First-principles data

GGA-PBEsol predicts that monoclinic In2AlGaP3As [Cm, no. 8] has a volume of 23.3 Å³/atom.
GGA-PBEsol predicts that tetragonal TiWCN [I4_1md, no. 109] has an energy of formation of -0.78 eV/atom.
HSE06 hybrid DFT predicts that trigonal GaAl3P3As [P3m1, no. 156] has a theoretical band gap of 2.26 eV.
HSE06 hybrid DFT predicts that Au2CdSnTe4 [I-42m] has a volume of 33.2 Å³/atom.
CHGNet 0.3.0 (machine-learned potential) predicts that monoclinic K2CoF2Br2 [C2/m, no. 12] (-1% equibiaxial strain in (001)) has a lowest optical phonon at the zone centre (negative if imaginary) of 35.94 cm⁻¹.
GGA-PBEsol gives hexagonal TiPdGe [P-62m, no. 189] a density of states within about 0.4 eV of the Fermi level of 0.637 states/eV per atom.
DFT-LDA gives rhombohedral HgGa4P4S [R3m, no. 160] (remark: doubtful: it includes the strain energy of another functional's geometry) an energy of formation of -0.38 eV/atom.
r2SCAN meta-GGA gives monoclinic WTiN [C2/m, no. 12] (with the lattice vectors of WMoN) a density of states within about 0.2 eV of the Fermi level of 0.634 states/eV per atom, a Drude plasma energy (mean over directions) of 3.110 eV and a resistivity times mean free path, ρλ (mean over directions) of 14.85 10⁻¹⁶ Ω m².